Computed values

According to HSE06+D3(BJ), a two-dimensional crystal of As1 S1 Sb1 Te2 (+1.6% biaxial strain in its plane) has a calculated lowest direct bandgap of 1.446 eV.
At the DFT-PBEsol level, a two-dimensional crystal of Br1 F1 N2 Ti2 (+0.5% biaxial strain in its plane) shows a calculated lowest direct bandgap of 0.522 eV.
At the HSE06@PBE level, Ba1 K2 Mg1 O8 P2 (P-3m1) shows a calculated lowest direct bandgap of 7.505 eV.
According to r2SCAN+rVV10, PbMgSSe (R3m) (at 2 GPa) has a calculated lowest direct bandgap of 2.699 eV.
According to GW (G0W0 from PBE), ordered Hf0.5Ti0.5O2 (I-4m2) (+1.5% shear strain between [110] and [001]) (remark: doubtful: the cells may differ in a second way, such as a distortion that only some of them made, so their differences needn't come from the stated change) has a calculated lowest direct bandgap of 4.595 eV.
At the HSE06@PBE level, Al1 As3 In2 (P3m1) shows a calculated lowest direct bandgap of 0.872 eV.
According to TPSS, MgHfTa2O8 (P2) has a calculated lowest direct bandgap of 3.990 eV.
At the DFT (LDA) level, WMoTe4 (P-6m2) shows a calculated lowest direct bandgap of 0.979 eV.
At the HSE06@PBE level, strontiofluorite (SrF2) (+1.6% biaxial strain in the (110) plane) shows a calculated lowest direct bandgap of 9.040 eV.
According to GW (G0W0 from PBE), As1 Cd1 P1 Ti1 (R3m) (+2% biaxial strain in the (0001) plane) has a calculated lowest direct bandgap of 1.718 eV.
According to HSE06@PBE, Cl1 P1 Zr1 (P3m1) (-0.8% biaxial strain in the (0001) plane) has a calculated lowest direct bandgap of 2.706 eV.
At the HSE06@PBE level, Ba1 O4 S1 (Cmcm) shows a calculated lowest direct bandgap of 7.607 eV.